Calculated properties

Compound  System  Theory  Remark  Segregation energy relative to a substitutional site in bulk CuAl2 (negative = favorable segregation) [eV]
CuAl2 (θ phase) (211) twin boundary with Ag on Al sites  substituting for Al 1.1 Å from the boundary plane, one solute atom per 0.74 nm²  DFT (r2SCAN)  not checked against measurements  -0.37